Simulation summary

Compound, Case, Theory, Remark, Segregation energy from a substitutional site in bulk TiSi2 (negative if bound) [eV]
Al-for-Si substitution at the (011) twin interface in TiSi2 with the C54 structure, "substitution at the Si position 2.0 Å out of the GB plane, 1 solute/1.13 nm², a-axis shortest, c-axis longest", r2SCAN meta-GGA, not checked against measurements, 0.01